triclinic SrAgP3O9 (space group P-1, no. 2) was studied in DFT-HSE06, where its theoretical minimum direct band gap equals 5.21 eV and its theoretical band gap with SOC equals 5.02 eV.